Simulation summary

According to PBE, HfO6Pb2Zr (Cm, monoclinic) (with the lattice vectors of Pb2ZrTiO6) has a minimum optical phonon frequency ω_min at the Γ point (imaginary modes negative) of 28.36 1/cm, a mean electronic dielectric constant ε_∞ of 5.957 and an orientationally averaged refractive index in the long-wavelength limit of 2.441. According to rev-vdW-DF2, PbBrI (P3m1) (-0.8% biaxial strain in the (0001) plane) has a minimum optical phonon frequency ω_min at the Γ point (imaginary modes negative) of 63.32 1/cm. According to PBEsol, GaInO3 II ([0001] axis strained by +1.5%, remaining dimensions unchanged) has a minimum optical phonon frequency ω_min at the Γ point (imaginary modes negative) of 80.82 1/cm, a mean electronic dielectric constant ε_∞ of 4.625 and an orientationally averaged refractive index in the long-wavelength limit of 2.151. According to LDA, pyrite-type MgO2 (under biaxial strain of +1% in the (110) plane, other dimensions fixed) has a minimum optical phonon frequency ω_min at the Γ point (imaginary modes negative) of 219.1 1/cm, a mean electronic dielectric constant ε_∞ of 3.011 and an orientationally averaged refractive index in the long-wavelength limit of 1.735. At the SevenNet-0 (machine-learned potential) level, TaNbW4 (F-43m) shows a minimum optical phonon frequency ω_min at the Γ point (imaginary modes negative) of 35.25 1/cm. According to r2SCAN, AlSb (R-3m) has a minimum optical phonon frequency ω_min at the Γ point (imaginary modes negative) of 53.14 1/cm. According to SevenNet-0 (machine-learned potential), Ruddlesden-Popper Sr2SnO4 (I4/mmm) has a minimum optical phonon frequency ω_min at the Γ point (imaginary modes negative) of 75.20 1/cm. At the PBE level, rock-salt AsLa (ε_biax = -1.2% in the (001) plane) shows a minimum optical phonon frequency ω_min at the Γ point (imaginary modes negative) of 111.2 1/cm. At the MACE-MPA-0 (machine-learned potential) level, GaInN2 (P-4m2, tetragonal) (at 1.5 GPa) shows a minimum optical phonon frequency ω_min at the Γ point (imaginary modes negative) of 130.7 1/cm. At the r2SCAN level, CdHg2SeTe2 (P3m1, trigonal) shows a minimum optical phonon frequency ω_min at the Γ point (imaginary modes negative) of 18.78 1/cm. At the PET-MAD-S 1.6 (machine-learned potential) level, Ga3N8Nb3 (Pm, monoclinic) shows a minimum optical phonon frequency ω_min at the Γ point (imaginary modes negative) of 85.79 1/cm. According to PBE, O4ScTa (P-4m2, tetragonal) has a minimum optical phonon frequency ω_min at the Γ point (imaginary modes negative) of -134.9 1/cm, a mean electronic dielectric constant ε_∞ of 6.030, an orientationally averaged refractive index in the long-wavelength limit of 2.456 and a double refraction (n_e − n_o) of -0.293.